Simulation summary

crystal	space group	case	theory	result	observed
tetragonal zircon BiVO₄	I4₁/amd, tetragonal	-	r2SCAN	density 6.240 g/cm3; mean nearest-neighbor separation 1.830 Å; a-axis lattice constant 7.309 Å; lattice parameter c 6.454 Å; mean interatomic distance between bismuth and its 8 nearest neighbouring atoms 2.449 Å	density 6.25 g/cm³ (dreyerite, X-ray), a = 7.303 Å (dreyerite, zircon type, single crystal, X-ray diffraction)
InGa2Al3Sb6	P3m1	+2% biaxial strain in the (11-20) plane	PBEsol	wavenumber of the lowest-lying optical phonon at the Brillouin zone centre (negative if imaginary) 27.11 cm^-1	-